r2SCAN-D4/SMD//B3LYP-D4 predicts that the aqueous cleavage of the Si-N bond of Si(NH2)3-N(SiH3)2 (a cluster model of silicon nitride) by HF with acetic acid (3 further explicit waters, etchant at 1 mol/L, its parts already together, associative path) (remark: this method missed its lab check; in ωB97M-V/SMD it lies below a neighboring minimum, so is no barrier from that side) has a Gibbs energy of the second transition state relative to the separated reactants (H transfer, 25 °C) of -58.6 kJ/mol and a Gibbs energy of the fourth transition state relative to the separated reactants (H transfer, 25 °C) of -67.4 kJ/mol.
PBE0-D3(BJ) predicts that the gas-phase reaction SnH3(OiPr) → SnH2(OiPr) + H has a Sn-H distance to the leaving ligand in the reactant of 1.712 Å, a total Wiberg-Mayer bond order to the leaving ligand of 0.92, a relaxed force constant of the bond that breaks of 217 N/m, a Bader charge on the leaving ligand in the reactant of -0.35 e and an electronic dissociation energy to unrelaxed fragments of 317 kJ/mol.
GGA-PBEsol gives PrScO$_{3}$ (praseodymium scandate) (space group Pnma, No. 62) a static dielectric constant (at 0 K) of 25.
rev-vdW-DF2 with HSE06 band edges predicts that indium-site scandium in InAs (indium arsenide) (Δμ$_{i}$ = 0 for all elements, relative to the elemental phases) (remark: not checked against measurements) has a formation energy with Fermi level in mid gap of -1.15 eV and a most stable charge with Fermi level in mid gap of 0.00 e.